Task: estimate the r²SCAN+rVV10 shifted to the HSE06 gap result for Cd1 F3 In1 [C2/m].
Answer: calculated optical absorption onset relative to E_g 0.78 eV, energy at which direct absorption first reaches 10 per micrometre 2.86 eV, optical absorption coefficient for vertical transitions at a wavelength of 589 nm 0.00 per μm and photovoltaic efficiency limit of a 0.5 μm film from direct optical transitions 9.8 %

Task: estimate the DFT-r2SCAN result for B1 Mn1 Ti1 [P-62m].
Answer: density of states at the Fermi level 0.37 per eV per atom

Q: What does DFT-r2SCAN give for Al1 Ir1 Sc4 [F-43m]?
A: The unscreened plasma frequency is 1.11 eV, the root-mean-square Fermi velocity is 1.31 ×10⁵ m/s, the resistivity–mean free path product (ρλ) is 61.1 ×10⁻¹⁶ Ω m² and the spin polarisation of the current is 6 %.

Q: What does r²SCAN+U+rVV10 give for copper(II) bromide [C2/m]?
A: The magnetic moment per atom is 0.00 μ_B/atom.

Task: estimate the r²SCAN+rVV10 result for KCaTaS4 [P21/m].
Answer: average electron effective mass 1.30 m₀

Q: What does r²SCAN+U give for Fe1 O8 Rb1 Tc2 [P-3m1]?
A: The calculated bandgap energy is 0.00 eV.

Task: estimate the DFT-r2SCAN result for Pd6 Zn1 Zr1 [P4/mmm].
Answer: density of states at the Fermi level 0.68 per eV per atom

Task: estimate the DFT-r2SCAN result for La2 Ni5 Zn5 [Pmmm].
Answer: mean Bader atomic volume of lanthanum 21.1 Å^3, mean Bader atomic volume of nickel 14.4 Å^3 and mean Bader atomic volume of zinc 14.9 Å^3

Q: What does DFT-HSE06 give for Cs2MgSnBr6 [Fm-3m]?
A: The calculated E_g (direct) is 3.48 eV, the calculated E_g^SOC is 3.00 eV and the calculated minimum direct band gap with spin-orbit coupling is 3.42 eV.

Q: What does r²SCAN+U give for cesium hexachlorouranate(IV) [P-3m1]?
A: The shortest U–Cl distance is 2.63 Å and the shortest Cs–Cl distance is 3.72 Å.

Task: estimate the DFT-HSE06 result for Ge1 S2 Sc6 Te3 [C2/m].
Answer: calculated bandgap energy 0.00 eV

Task: estimate the DFT-r2SCAN result for ScPd2AgAl2 [P-3m1].
Answer: R(450 nm) 40 %, R(550 nm) 50 %, R(633 nm) 62 % and R(650 nm) 65 %

Task: estimate the DFT-r2SCAN result for Ag3 La2 Sn4 Zn1 [P-4m2].
Answer: magnitude of e²qQ/h at the Zn site 7.66 MHz and highest nuclear quadrupole resonance frequency of zinc 2.30 MHz

Task: estimate the DFT-r2SCAN result for Ag3 Ba2 In6 [P-62m].
Answer: ε_1 at 633 nm -5.7 and ε_2 at 633 nm 17

Q: What does DFT-r2SCAN give for Bi1 Nb1 Zr3 [C2/m]?
A: The unscreened plasma frequency is 2.50 eV, the root-mean-square Fermi velocity is 2.72 ×10⁵ m/s, the resistivity–mean free path product (ρλ) is 23.3 ×10⁻¹⁶ Ω m², the min. plasma freq. is 1.97 eV, the maximum plasma frequency is 3.17 eV and the ρλ product along the best axis is 14.5 ×10⁻¹⁶ Ω m².

Task: estimate the r²SCAN+rVV10 result for As3 La4 Te1 [Pmmm].
Answer: compression modulus 70 GPa

Q: What does r²SCAN+rVV10 give for Ca5Sn3S11 [P-1]?
A: The atomic volume is 25.3 Å^3/atom.

Task: estimate the DFT-r2SCAN result for Au6 Cu2 Ge1 [C2/m].
Answer: R(450 nm) 57 %, R(550 nm) 63 %, R(633 nm) 72 % and R(650 nm) 74 %

Q: What does DFT-r2SCAN give for Au1 Ir1 Pt2 [R-3m]?
A: The atomic volume is 15.5 Å^3/atom.

Q: What does DFT-r2SCAN give for Ca5 Rh1 [C2/m]?
A: The atomic volume is 34.6 Å^3/atom.

Q: What does r²SCAN shifted to the HSE06 gap give for Mg1 O9 Ru2 Sr3 [P-3m1]?
A: The long-wavelength refractive index is 2.43, the high-frequency dielectric constant ε_∞ is 5.92, the optical constant n at 589 nm is 2.69, the double refraction at long wavelengths is 0.046, the birefringence value (Δn) at λ = 589 nm is 0.098 and the energy at which direct absorption first reaches 1 per micrometre is 2.87 eV.

Q: What does DFT-r2SCAN give for Mg2MnIr5B2 [P4/mbm]?
A: The compression modulus is 222 GPa.

Task: estimate the DFT-r2SCAN result for Pd12CuIn3 [P4/mmm].
Answer: mean Bader atomic volume of palladium 16.1 Å^3, mean Bader atomic volume of copper 11.4 Å^3 and mean Bader atomic volume of indium 14.5 Å^3

Q: What does r²SCAN+rVV10 give for Bi1 Cs1 I6 Tl2 [R3]?
A: The atomic volume is 48.8 Å^3/atom.